Calculated properties

With DFT (r2SCAN), we obtain for hexagonal HfPtGa (P63/mmc, No. 194) a heat of formation of -0.93 eV atom⁻¹. Calculations on tetragonal Zr2VC3 (P4/mmm, No. 123) with r2SCAN+SOC yield a heat of formation of -0.73 eV atom⁻¹. Calculations on tetragonal Rb2Na2SeTe (P4mm, No. 99) with PET-OMat-S (machine-learned potential) yield a heat of formation of -1.05 eV atom⁻¹. With DFT (LDA), we obtain for monoclinic In6Al2Sb5As3 (Cm, No. 8) (remark: doubtful: it includes the strain energy of another functional's geometry) a heat of formation of -0.14 eV atom⁻¹. Calculations on BaHgSn (P-6m2) with DFT-PBEsol yield a heat of formation of -0.63 eV atom⁻¹. Calculations on tetragonal CuZr2As3 (P-4m2, No. 115) with PET-OMat-S (machine-learned potential) yield a heat of formation of -0.70 eV atom⁻¹. With rVV10, we obtain for trigonal Sn3S5Te (P31m, No. 157) a heat of formation of -0.41 eV atom⁻¹. With DFT-PBEsol, we obtain for monoclinic CaHOAt (C2/m, No. 12) a heat of formation of -1.86 eV atom⁻¹.